{"compound": "adsorbate-free Ta(110) surface", "system": "ordered monolayer of the phosphonic acid C18H39O3P (R-PO(OH)2 → RPO3* + H2, R = octadecyl), Γ = 4.35 molecules nm⁻², 1/cell", "method": "r2SCAN+rVV10 on rev-vdW-DF2 geometries", "remark": "this kind of calculation missed its lab check; such changes were mostly too negative", "work function shift relative to the uncoated surface [eV]": -2.34}